| formula | symmetry | system | method | theoretical energy band gap [eV] | experiment |
|---|---|---|---|---|---|
| BaGa2B2O7 | R32, no. 155 | lattice fixed to that of SrGa2B2O7 | DD-RSH-CAM | 8.64 | - |
| OsSi2 | P4/mmm, no. 123 | - | MS2 | 0.00 | OsSi2 (Cmce): band gap = 1.4 eV (approximate, from intrinsic conduction, high-temperature resistivity) |
| RbZnSb | P63/mmc, no. 194 | - | HSE06 | 1.21 | - |
| La6LuScO2 | Fm-3m, no. 225 | - | PBEsol | 0.00 | - |
| RuAu3 | P-6m2 | - | HSE06 | 0.00 | - |
| Mg3Sc3Zn2Al | P-62m, no. 189 | - | LDA | 0.00 | - |
| Cs2ThPbS4 | P2/m, no. 10 | - | HSE06 | 2.51 | - |
| α-SnSe | - | - | r2SCAN+rVV10 | 0.88 | band gap = 0.9 eV (Pnma, indirect) |